[PBEsol] AlN(10-10), d_slab = 8.1 Å: electron affinity (EA) = 3.29 eV; vs experiment: AlN (wurtzite, P63mc): electron affinity 1.9 eV (298 K)
[PBEsol] BiNbO8Si2(100) (I-4m2), d_slab = 3.4 Å: electron affinity (EA) = 5.29 eV
[PBEsol] t-HfO2(100), d_slab = 3.6 Å: electron affinity (EA) = 2.17 eV; vs experiment: HfO2 (phase not stated): electron affinity 2.5 eV
[PBE] GeSeSn2Te2(11-20) (P3m1), d_slab = 8.7 Å: electron affinity (EA) = 3.99 eV
[LDA] rutile GeO2(101), d_slab = 4.8 Å: electron affinity (EA) = 5.16 eV
[rev-vdW-DF2] BrCrS (Pmmn), freestanding sheet, layer count 1: electron affinity (EA) = 5.50 eV
[PBEsol+D3(BJ)] InNaTe2(101) (I4/mcm), d_slab = 5.4 Å: electron affinity (EA) = 2.85 eV
[PBE] CsRbClI (R3m), (11-20) surface, 10.2 Å film: electron affinity (EA) = 1.63 eV
[PBE] AlN4ScY2(11-20) (R-3m), d_slab = 4.9 Å: electron affinity (EA) = 2.80 eV
[rev-vdW-DF2] chalcopyrite InLiTe2(110), d_slab = 4.6 Å: electron affinity (EA) = 4.08 eV
[PBE] In2O3 (C2/m), (100) surface, 12.9 Å film: electron affinity (EA) = 5.57 eV; vs experiment: In2O3 (Ia-3): electron affinity 4.5 eV
[LDA] MoSTe (P3m1), freestanding sheet, 2-layer (remark: doubtful): electron affinity (EA) = 6.01 eV
[PBE] thortveitite-type Mg2As2O7 (C2/m), (110) surface, 10.3 Å film: electron affinity (EA) = 4.47 eV
[LDA] antifluorite K2Se(111) (Fm-3m), d_slab = 4.3 Å: electron affinity (EA) = 1.59 eV
[PBE] AlGa4P5(100) (Imm2), d_slab = 5.8 Å: electron affinity (EA) = 4.96 eV
[PBE] ClNa, slab model of the (001) surface, slab thickness of about 14 Å: electron affinity (EA) = 1.60 eV
[HSE06@PBE] O3Y2(0001) (R-3c), d_slab = 10.1 Å: electron affinity (EA) = 0.99 eV; vs experiment: O3Y2 (Ia-3): electron affinity 1.84 eV
[TPSS] CaLiN(010) (Pnma), d_slab = 7.3 Å: electron affinity (EA) = 2.13 eV
[LDA] Lu2S3(0001) (R-3c), d_slab = 12.0 Å: electron affinity (EA) = 5.11 eV
[LDA] FeOCl-type ClHfN, freestanding sheet, layer count 1: electron affinity (EA) = 4.25 eV
[PBE] antifluorite Li2Te(311) (Fm-3m), d_slab = 11.8 Å: electron affinity (EA) = 2.35 eV
[HSE06@PBE] Ag4SeTe(010) (Pc), d_slab = 4.3 Å: electron affinity (EA) = 3.64 eV
[LDA] brucite (H2MgO2), freestanding sheet, layer count 1: electron affinity (EA) = 0.84 eV
[HSE06@PBE] BiSbSeTe2 (R3m), freestanding sheet, 3-layer (remark: doubtful): electron affinity (EA) = 5.14 eV